Simulation summary

Q: What does optB88-vdW//rev-vdW-DF2 give for acac* + N₂H₄* → Hacac* + NH₂NH* on Rh(100) (Hacac: acetylacetone (enol), acac: acetylacetonate) (remark: not checked against measurements)?
A: The ΔE_rxn (species adsorbed separately) is -0.37 eV.

Task: estimate the optB88-vdW//rev-vdW-DF2 result for the reaction Zr(MeCp)(CH3)* → Zr(CH3)* + (MeCp)* on Al-terminated D023-ZrAl3(110) (remark: this method puts whole depositions too far uphill).
Answer: ΔE_rxn (species adsorbed separately) 1.45 eV

Q: What does RPBE//r2SCAN+rVV10 give for the reaction O-GaEt2* → O-Ga(CH2CH2)* + C2H6 (hydrogen transfer between ligands; following O-H* + GaEt3 → O-GaEt2* + C2H6; the grafted Ga is bonded to one O and one OH of the surface) on α-cristobalite SiO2(101) with 4.9 single silanols per nm² (1.63 nm² cell) (remark: not checked against measurements)?
A: The energy of reaction to the separated products is 1.70 eV.

Q: What does RPBE//r2SCAN+rVV10 give for the reaction O-H* + O-SnBr3* → (O)2SnBr2* + HBr (later ligand exchange; following O-H* + SnBr4 → O-SnBr3* + HBr; the grafted Sn is bonded to one O and one OH of the surface) on hydroxylated (110) face of rutile SnO₂ with 4.7 terminal OH and 4.7 bridging OH per nm² (surface cell area 1.29 nm²) (remark: not checked against measurements; sensitive to the slab's thickness)?
A: The energy of reaction to the separated products is 0.89 eV, the reaction energy ΔE before by-product desorption, products adsorbed is 1.07 eV and the energy required to desorb the gaseous product is -0.18 eV.

Q: What does rev-vdW-DF2 give for the reaction Ta(HN(CH3)2)(N(CH3)2)3N* → Ta(N(CH3)2)3N* + HN(CH3)2* on N-terminated ε-TaN(10-11) (remark: this method puts whole depositions too far uphill)?
A: The ΔE_rxn (species adsorbed separately) is -1.60 eV.

Task: estimate the rev-vdW-DF2 result for the reaction CoCl2* → CoCl* + Cl* on Co/Si-terminated CoSi(100) precovered with 15.4 H per nm² (1.17 nm² cell) (remark: this method puts whole depositions too far uphill; the program warned about an electronic state).
Answer: ΔE_rxn (species adsorbed separately) 0.22 eV

Q: What does ωB97M-V//r2SCAN+rVV10 give for the ligand transfer Cl* + H(Me2amd) → Me2amd* + HCl (Me2amd = N,N'-dimethylacetamidinate), which hands Me2amd to a top Ga atom (originally bonded to 3 N and 2 Cl) on GaN(0001) with 0.75 ML Cl (relative to top-layer Ga) (surface unit cell of 1.05 nm²) (remark: not checked against measurements; the polar slab has an unscreened field)?
A: The reaction energy from the separated reactants to the separated products, in the surface's lowest form found is -0.03 eV.

Q: What does optB88-vdW//rev-vdW-DF2 give for SiH₄_ads + F_ads → SiH₃_ads + HF_ads on the Si-terminated tetragonal MoSi₂(112) surface pre-covered by 9.7 fluorine atoms per square nanometre (1.24 nm² surface supercell) (remark: not checked against measurements; the surface itself rearranges; may include a further rebuilding of the surface)?
A: The ΔE_rxn (species adsorbed separately) is 0.99 eV.

Q: What does rev-vdW-DF2 give for the surface dissociation step AlH(CH₃)Cl* + * → AlH(CH₃)* + Cl* on Al/Ru-terminated RuAl(110) (remark: this method puts whole depositions too far uphill)?
A: The ΔE_rxn (species adsorbed separately) is -0.16 eV.

Task: estimate the HSE06-D3(BJ)//r2SCAN+rVV10 result for the reaction O-H* + Zr(MeCp)2Me(OMe) → O-Zr(MeCp)2Me* + MeOH (first ligand exchange) on hydroxylated monoclinic ZrO2(-111), with 4.5 bridging OH per nm² (1.33 nm² cell) (remark: not checked against measurements).
Answer: E(separated products) − E(separated reactants) -1.34 eV, reaction energy from isolated reactants to adsorbed products (before desorption) -1.60 eV and ΔE_des (gaseous product) 0.25 eV

Task: estimate the RPBE//rev-vdW-DF2 result for *SiH₂I → *SiH₂ + *I on Mo₅Si₃(110) (Si-terminated) (remark: not checked against measurements).
Answer: ΔE_rxn (species adsorbed separately) -0.30 eV

Q: What does r2SCAN+rVV10//rev-vdW-DF2 give for the reaction Al(hfac)I2* → AlI2* + hfac* on Al/Cu-terminated θ-CuAl2(101) (hfac: hexafluoroacetylacetonate) (remark: this method puts whole depositions too far uphill; the surface itself rearranges)?
A: The ΔE_rxn (species adsorbed separately) is 0.25 eV.

Q: What does rev-vdW-DF2 give for the reaction SiBr2CH3* → CH3* + SiBr2* on Si-terminated ZrSi2(021) (axes c < a < b) (remark: not checked against measurements)?
A: The ΔE_rxn (species adsorbed separately) is -0.29 eV.

Task: estimate the RPBE//rev-vdW-DF2 result for SiI₃N(C(CH₃)(NCH₃))(CH₃)* → Me-amd* + SiI₃* over NiSi(010), Ni/Si termination, axes b < a < c (Me-amd: N,N'-dimethylacetamidinate) (remark: not checked against measurements; a lower, chelated state may have been missed; an adsorbate has partly split; may include a sideways shift of the top layer, which this method favours).
Answer: ΔE_rxn (species adsorbed separately) -1.15 eV

Task: estimate the r2SCAN on r2SCAN+rVV10 geometries result for the reaction Ge-S + NH3 → Ge-NH2 + H-S of one molecule with one Ge-S bond in non-crystalline GeS₂ (min. found across such bonds) (remark: the same calculation in r2SCAN+rVV10 missed its lab check on reaction energies; a learned potential made the glass; includes a settling of the glass itself).
Answer: net reaction energy E_rxn (reference: molecule in vacuum and empty glass matrix, negative values favorable) -0.67 eV

Q: What does RPBE//rev-vdW-DF2 give for the reaction Al(CH3)F* → Al(CH3)* + F* on Al-terminated NiAl(100) (remark: this method puts whole depositions too far uphill)?
A: The ΔE_rxn (species adsorbed separately) is -0.53 eV.